[DFT-PBE] tetragonal SrCuO2: electronic DOS in a window of about ±0.2 eV centered on the Fermi energy = 0.185 states/eV per atom, average v_F = 6.596 10⁵ m/s
[DFT-PBEsol] KYZn2Sb2 (Pmm2, orthorhombic), at 3 gigapascals (remark: doubtful): electronic DOS in a window of about ±0.2 eV centered on the Fermi energy = 0.409 states/eV per atom
[PW91] titanium diselenide, two-dimensional crystal: electronic DOS in a window of about ±0.2 eV centered on the Fermi energy = 0.273 states/eV per atom
[DFT-PBEsol] RuWO5 (I4mm, tetragonal), at 1.5 gigapascals: electronic DOS in a window of about ±0.2 eV centered on the Fermi energy = 0.588 states/eV per atom, spin polarisation of the electronic states near the Fermi level = -9.81 %, highest spin moment of any atom = 0.351 μ_B